DFT results

compound  symmetry  case  theory  remark  result
O vacancy near the SiO2 interface on the polar faces of 4H-SiC (model 3)  -  5.3 Å into the amorphous SiO2 from interface 1, the Si face, (0001), of 4H-SiC against SiO2, at a site bonded to 2 Si  HSE06  one site in one model  total spin magnetisation in charge state +1 1 Bohr magnetons; minimum Si–Si distance across the vacancy (q = +1) 4.51 Å; Hirshfeld spin population of the most spin-polarized atom, Si, charge state +1 0.67 Bohr magnetons
HfZrO4  #7  vacancy–Si complex (V_O–Si_Hf), on the O site with 2 Hf + 1 Zr neighbours at a mean 2.11 Å, net spin 0 μB at charge 0 and 1 μB at charge -1, in a metastable form at charge -1  HISS + one-dimensional multiphonon theory with HSE06 coupling  it has rearranged away from the named sites; such values missed their lab check badly, and real capture can be far faster  direct multiphonon electron capture cross-section at 300 K, charge state 0 5.5e-15 cm²